{"compound": "(11-20) SrCaSi4 surface", "space_group": "P-3m1", "system": "7.8 Å film", "method": "PBEsol", "specific surface energy [J/m²]": 0.80}
{"compound": "Ca2CuO3", "space_group": "Immm", "system": "Zr_Cu, 20% Zr", "method": "LDA", "N(E) within ~0.4 eV of EF [states/eV per atom]": 0.247}
{"compound": "ZrRuAl", "space_group": "P-62m", "method": "MS-B86bl", "N(E) within ~0.2 eV of EF [states/eV per atom]": 0.730}
{"compound": "(100) Mn3Ga2Al surface", "space_group": "Cmmm", "system": "3.8 Å film", "method": "PET-OMat-S (machine-learned potential)", "specific surface energy [J/m²]": 1.47}
{"compound": "Sr3Ni4Cu4", "space_group": "I-42m", "system": "Au_Cu, 1 in 12", "method": "HSE06", "remark": "doubtful: it includes the strain energy of another functional's geometry", "substitutional energy [eV]": -0.87}
{"compound": "La3ZnN", "space_group": "R-3c", "system": "(11-20) surface, 10.6 Å film", "method": "HSE06", "remark": "doubtful: it includes the strain energy of another functional's geometry", "specific surface energy [J/m²]": 0.99}
{"compound": "(10-11) Ti7Cr6 surface", "space_group": "R-3m", "system": "12.3 Å film", "method": "LDA", "remark": "doubtful: it includes the strain energy of another functional's geometry", "specific surface energy [J/m²]": 2.78}
{"compound": "Y6MnSn2", "system": "(10-10) film, about 14 Å thick (on the ordered crystal's own axes), with Pb for the outermost Sn", "method": "HSE06", "calculated band gap Eg [eV]": 0.00}
{"compound": "Nb2Ru", "space_group": "I4/mmm", "method": "MACE-MPA-0 (machine-learned potential)", "average volume per atom [A^3/atom]": 16.6}
{"compound": "BeCdSe2", "space_group": "Pna21", "method": "PET-OMat-S (machine-learned potential)", "average volume per atom [A^3/atom]": 22.7}
{"compound": "Zr3Te", "space_group": "P4/mmm", "method": "HSE06", "N(E) within ~0.4 eV of EF [states/eV per atom]": 0.632}
{"compound": "BaMgPt2Zn", "space_group": "I-4m2", "system": "Va_Mg^0, 25-atom cell", "method": "PBEsol", "N(E) within ~0.4 eV of EF [states/eV per atom]": 0.338}
{"compound": "Ru4Co3NiAl8", "space_group": "I4/mmm", "method": "PET-OMat-S (machine-learned potential)", "polycrystalline shear wave velocity [km s⁻¹]": 4.018, "θD from the mean sound velocity [K]": 568.9}
{"compound": "CuAl7", "space_group": "P1", "method": "LDA", "N(E) within ~0.4 eV of EF [states/eV per atom]": 0.349}
{"compound": "Nb2Cr3Si", "space_group": "R-3m", "system": "neutral Cr-on-Si antisite, 24-atom cell", "method": "r²SCAN", "average nearest-neighbor outward relaxation at the defect site [Å]": -0.016, "maximum change in position of a host atom [Å]": 0.022}
{"compound": "AgAuLiPO4", "space_group": "I-4", "method": "r²SCAN", "remark": "doubtful: the cell and its end members may not have kept one structure", "ΔE_mix vs. I-4 Ag2LiPO4 and I-4 Au2LiPO4 [meV per atom]": 1.893}
{"compound": "Ge11C", "space_group": "C2", "method": "r²SCAN", "length of lattice vector a [Å]": 8.160, "cell parameter along the b axis [Å]": 8.083, "lattice parameter c [Å]": 7.002, "volumetric mass density [g cm⁻³]": 5.840, "average nearest-neighbor distance [Å]": 2.292, "∠(a, c) of the conventional cell [°]": 93.16}
{"compound": "MgHg3Te4", "space_group": "Pmn21", "system": "Te_Hg^0 (site 2 of 2), 32-atom cell", "method": "HSE06", "average nearest-neighbor outward relaxation at the defect site [Å]": 0.184, "maximum change in position of a host atom [Å]": 0.296}
{"compound": "Li4CaBi2", "space_group": "C2/m", "method": "HSE06", "calculated band gap Eg [eV]": 0.99}
{"compound": "Sr2SiCN4", "space_group": "C2/m", "system": "Sb_Si, 1 in 4", "method": "PBEsol+D3", "net magnetic moment of the simulation cell (spin only) [μ_B]": 1, "max. atomic spin moment ms [μ_B]": 0.237}
{"compound": "NbSn2S6", "space_group": "P-31m", "system": "freestanding sheet, 2 layers", "method": "rVV10", "N(E) within ~0.2 eV of EF [states/eV per atom]": 0.217}
{"compound": "Si8C7Ge", "space_group": "Pmm2", "method": "r²SCAN-L", "N(E) within ~0.4 eV of EF [states/eV per atom]": 0.065}
{"compound": "Nb6WZn", "space_group": "I4/mmm", "system": "Va_W^0, 32-atom cell, from the pure elements", "method": "HSE06", "remark": "doubtful: it includes the strain energy of another functional's geometry", "formation enthalpy [eV]": 2.30}
{"compound": "HfZr2N", "space_group": "R-3m", "method": "r²SCAN", "N(E) within ~0.4 eV of EF [states/eV per atom]": 0.871}
{"compound": "CaMgC3", "space_group": "Pmn21", "method": "PET-MAD-S 1.6 (machine-learned potential)", "bulk modulus B0 [GPa]": 79}
{"compound": "(10-10) PdNiGe surface", "space_group": "P-62m", "system": "16.1 Å film", "method": "r²SCAN", "average nearest-neighbor distance [Å]": 2.398, "slab thickness between the outermost nuclei [Å]": 14.73, "minimum distance between any two atoms [Å]": 2.319}
{"compound": "YFBr2", "space_group": "Immm", "system": "freestanding sheet, 2 layers", "method": "HSEsol", "calculated band gap Eg [eV]": 4.89}
{"compound": "RbK2H2F", "space_group": "I4/mmm", "system": "(110) surface, 11.2 Å film", "method": "PBEsol", "electron affinity [eV]": 0.71}
{"compound": "Zr6CrN7", "space_group": "R-3m", "system": "Cr_Zr^0 (site 3 of 3), 42-atom cell", "method": "HSE06", "remark": "doubtful", "net magnetic moment of the simulation cell (spin only) [μ_B]": 9.682}
{"compound": "Pb6SnTe7", "space_group": "R-3", "system": "Bi_Te (next to 5 Pb and 1 Sn), 1 in 14", "method": "PBEsol", "remark": "doubtful", "substitutional energy [eV]": 1.20}
{"compound": "(100) Ag2CuSnTe4 surface", "space_group": "I-42m", "system": "9.2 Å film", "method": "r²SCAN", "work function [eV]": 5.00}
{"compound": "Ca2ScPd3", "system": "(101) film, about 10 Å thick (on the ordered crystal's own axes), with Sr for the outermost Ca", "method": "MVS", "work function [eV]": 2.90}